Computed values

crystal & space group & system & method & remark & result \\
\hline
In$_{5}$Bi$_{2}$Te & Fmm2 & - & HSE06 & - & near-Fermi-level density of states (DOS, window half-width ≈ 0.4 eV) 0.388 states/eV per atom \\
Y$_{6}$SbTe$_{3}$S$_{2}$ & C2/m & - & r2SCAN & - & near-Fermi-level density of states (DOS, window half-width ≈ 0.4 eV) 0.405 states/eV per atom \\
AgNi$_{5}$Te$_{8}$ & I-4m2 & neutral antisite Ag on the Te sublattice (Ag$_{\mathrm{Te}}$) (next to 4 Ni), 28-atom supercell & PBEsol & - & near-Fermi-level density of states (DOS, window half-width ≈ 0.4 eV) 0.570 states/eV per atom \\
MgScTi4Co6 & I4/mmm & - & r2SCAN & - & near-Fermi-level density of states (DOS, window half-width ≈ 0.4 eV) 0.387 states/eV per atom; spin polarisation of the electronic states near the Fermi level 65.33 %; highest spin moment of any atom 1.244 Bohr magnetons; enthalpy of mixing ΔH$_{mix}$ from the P4/mmm end members ScTi$_{2}$Co$_{3}$ and MgTi$_{2}$Co$_{3}$ -13.19 meV/atom \\
Ga$_{4}$PSb$_{3}$ & Cm & - & LDA & - & near-Fermi-level density of states (DOS, window half-width ≈ 0.4 eV) 0.055 states/eV per atom \\
A15 Nb$_{3}$Si & - & Bi at the Si position (Bi$_{\mathrm{Si}}$), 25% Bi doping & LDA & - & near-Fermi-level density of states (DOS, window half-width ≈ 0.4 eV) 1.030 states/eV per atom \\
SrNi$_{3}$Ge$_{2}$ & P6$_{3}$/mmc & - & r2SCAN & - & near-Fermi-level density of states (DOS, window half-width ≈ 0.4 eV) 0.522 states/eV per atom \\
Sn$_{3}$Ge$_{5}$ & Pmm2 & Al at the Sn position (Al$_{\mathrm{Sn}}$) (site 1 of 3), site fraction 1/12 & PBEsol & - & near-Fermi-level density of states (DOS, window half-width ≈ 0.4 eV) 0.150 states/eV per atom \\
Ti$_{2}$CuAlPt & Amm2 & - & r2SCAN & - & near-Fermi-level density of states (DOS, window half-width ≈ 0.4 eV) 0.906 states/eV per atom \\
SnGe$_{3}$ & R-3m & neutral antisite Ge on the Sn sublattice (Ge$_{\mathrm{Sn}}$), 32-atom supercell & HSE06 & - & near-Fermi-level density of states (DOS, window half-width ≈ 0.4 eV) 0.044 states/eV per atom \\
V$_{3}$Al & Cmmm & - & WC & - & near-Fermi-level density of states (DOS, window half-width ≈ 0.4 eV) 1.192 states/eV per atom \\
Mg$_{5}$Zn$_{3}$ & C2/m & Au at the Zn position (Au$_{\mathrm{Zn}}$) (next to 8 Mg and 4 Zn), site fraction 1/12 & r2SCAN & doubtful & near-Fermi-level density of states (DOS, window half-width ≈ 0.4 eV) 0.289 states/eV per atom \\
MnP-type PdSi & Pnma & Pt at the Pd position (Pt$_{\mathrm{Pd}}$), site fraction 1/16 & r2SCAN-L & - & near-Fermi-level density of states (DOS, window half-width ≈ 0.4 eV) 0.280 states/eV per atom \\
SrCr$_{4}$Se$_{8}$ & R-3m & Ta at the Cr position (Ta$_{\mathrm{Cr}}$) (site 1 of 2), site fraction 1/8 & r2SCAN & - & near-Fermi-level density of states (DOS, window half-width ≈ 0.4 eV) 0.273 states/eV per atom; spin polarisation of the electronic states near the Fermi level 69.26 %; M$_{tot}$ per cell 19.48 Bohr magnetons; highest spin moment of any atom 3.031 Bohr magnetons \\
Zr$_{2}$WMoC$_{4}$ & P2/m & - & r2SCAN+SOC & - & near-Fermi-level density of states (DOS, window half-width ≈ 0.4 eV) 0.297 states/eV per atom \\
Ti$_{5}$TaN$_{6}$ & C2/m & - & vdW-DF-cx & - & near-Fermi-level density of states (DOS, window half-width ≈ 0.4 eV) 0.430 states/eV per atom \\